The O interstitial (O_i) in copper in No. 225 (lowest-energy site, O coordinated by 6 Cu) was studied in DFT-r2SCAN, where its minimum O-Cu distance equals 1.97 Å and its O offset from the nearest ideal Cu position equals 1.79 Å.